DFT results

TiPt3 on InAlAs2(110) was studied in r2SCAN with HSE06 band edges (remark: this method failed its lab check), where its n-SBH equals 0.43 eV and its p-SBH equals 0.93 eV.

the LaIr5/InP(110) interface was studied in r2SCAN with HSE06 band edges (remark: this method failed its lab check), where its n-SBH equals 0.23 eV and its p-SBH equals 1.10 eV.

Pnma Co2Si(001) on P21/m V2O5(001) was studied in r2SCAN+rVV10 with HSE06 band edges (remark: this method failed a lab check: a barrier's change between two metals on one substrate), where its n-SBH equals 0.33 eV and its p-SBH equals 2.51 eV.

the Pt/InP(100) interface was studied in r2SCAN with HSE06 band edges (remark: this method failed a lab check: a barrier's change between two contacts on one III–V crystal; this method failed a lab check: a barrier's change between two nitrides or other such compounds on Si or Ge), where its n-SBH equals 0.43 eV and its p-SBH equals 0.90 eV. As measured, Pt on InP has a Schottky barrier for electrons of 0.51 eV (n-type) and a Schottky barrier for holes of 0.72 eV (in air).

an a-Sc0.9Sr0.1O1.45 gate dielectric on GaN was studied in r2SCAN with hybrid band edges (remark: a learned potential made the glass; this method failed a lab check: barrier for electrons), where its ΔEc (Sc0.9Sr0.1O1.45 relative to GaN) equals 1.735 eV.

Within r2SCAN with HSE06 band edges, the Ni3Si/H-terminated diamond(110) interface (remark: this method failed its lab check) is found to have an n-SBH of 4.85 eV and a p-SBH of 0.44 eV.

Within r2SCAN with HSE06 band edges, the NbPd3/Si(110) interface (remark: this method failed its lab check) is found to have an n-SBH of 0.55 eV and a p-SBH of 0.57 eV.

a film of Au(001) on WO3(−101) was studied in r2SCAN+rVV10 with HSE06 band edges, where its n-SBH equals 0.10 eV.

Within r2SCAN+rVV10 with HSE06 band edges, monoclinic Al2O3(100) with a PaIr3(100) overlayer (remark: this method failed a lab check: a barrier's change between two metals on one substrate) is found to have an n-SBH of 2.49 eV and a p-SBH of 4.14 eV.

Within r2SCAN with HSE06 band edges, the Be/AlN(10-10) interface (remark: this method failed its lab check) is found to have an n-SBH of 2.83 eV and a p-SBH of 2.78 eV.

the Ir/InAlP2(001) interface was studied in r2SCAN with HSE06 band edges (remark: this method failed a lab check: a barrier's change between two contacts on one III–V crystal; this method failed a lab check: a barrier's change between two nitrides or other such compounds on Si or Ge), where its n-SBH equals 1.28 eV and its p-SBH equals 0.95 eV.

Within r2SCAN with HSE06 band edges, the W2B/AlN(000-1) interface (remark: this method failed its lab check) is found to have an n-SBH of 2.13 eV and a p-SBH of 3.48 eV.

Si3Ge(112) [diamond structure (110)] with a Hf(0001) overlayer was studied in r2SCAN+rVV10 with HSE06 band edges (remark: this method failed a lab check: a barrier's change between two metals on one substrate), where its n-SBH equals 0.34 eV and its p-SBH equals 0.49 eV.

Ni3Sn4 on In2AsP(001) was studied in r2SCAN with HSE06 band edges (remark: this method failed its lab check), where its n-SBH equals 0.05 eV and its p-SBH equals 0.70 eV.

Within r2SCAN with HSE06 band edges, the Ca/BeTe(001) interface (remark: this method failed a lab check: a barrier's change between two contacts on one III–V crystal; this method failed a lab check: a barrier's change between two nitrides or other such compounds on Si or Ge) is found to have an n-SBH of 0.86 eV and a p-SBH of 1.54 eV.

Within r2SCAN with hybrid band edges, an a-Pr0.7Be0.3O1.35 gate dielectric on InGaAs2 (remark: a learned potential made the glass; this method failed its lab check; 4f levels left out) is found to have a ΔEc (Pr0.7Be0.3O1.35 relative to InGaAs2) of 2.903 eV and a ΔEv (barrier for holes) of 2.051 eV.